Computed values

Q: What does HSE06+D3 give for alpha-oxygen (ε_[010] = +2%, uniaxial)?
A: The largest on-site spin moment is 0.831 Bohr magnetons, the E_strained − E_unstrained is -0.137 meV atom⁻¹ and the longitudinal stress in uniaxial tension (+) or compression (−) is 0.091 GPa.

Task: estimate the r²SCAN result for Cs₂TlCrF₆ (#225).
Answer: Hill shear modulus 16.31 GPa, Young's modulus (Voigt–Reuss–Hill average) 43.29 GPa, elastic constant C11 77.67 GPa, elastic constant C12 23.70 GPa, elastic constant C44 11.50 GPa and largest on-site spin moment 2.557 Bohr magnetons

Q: What does LDA give for ZrVCu₂Ga₄ (#99)?
A: The density of states within about 0.2 eV of the Fermi energy is 0.557 states/eV per atom.

Q: What does SevenNet-0 (machine-learned potential) give for MoCu₃Al₆ (#156)?
A: The cell volume per atom is 15.4 Å³/atom.